DFT results

intermetallic LaZn<sub>5</sub>Al<sub>7</sub> (space group Imm2, #44); r2SCAN; ε<sub>2</sub>^inter(0.5 eV): 211; ε<sub>2</sub>^inter(0.75 eV): 116; ε<sub>2</sub>^inter(1 eV): 87; ε<sub>2</sub>^inter(1.25 eV): 60; ε<sub>2</sub>^inter(1.5 eV): 44; ε<sub>2</sub>^inter(2 eV): 24
intermetallic CaRh<sub>2</sub>Zn<sub>4</sub> (space group P4<sub>2</sub>/mnm, #136); r2SCAN; ε<sub>2</sub>^inter(3 eV): 10; ε<sub>2</sub>^inter(5 eV): 4.9